Compound, Space group, Case, Functional, Remark, Result
Ba3 Sr1 (001), Cmcm, 13.7 Å thin film, HSE12s, -, theoretical energy gap 0.0 eV
Ba2 Ca1 O6 Re1, I4/m, "Tc-on-Re substitution, 1 of 4 replaced", rev-vdW-DF2, doubtful: it includes the strain energy of another functional's geometry, substitution energy E_sub 1.3 eV
Al1 B2 Ga2 P5, Cm, "Sn-on-Ga substitution (site 2 of 2), 1 of 10 replaced", N12, doubtful: it includes the strain energy of another functional's geometry, substitution energy E_sub 2.0 eV
Ta2PtAl3, P63/mmc, "(10-10) surface, 8.9 Å film", SOGGA, doubtful: it includes the strain energy of another functional's geometry, surface energy γ 2.4 J/m2